First-principles data

gaseous SnH3(tBu)⁻, doublet, anion of: (tert-butyl)trihydridotin; ωB97X-D3(BJ) (remark: the ion is at best metastable); largest H-Sn-H angle: 101 degrees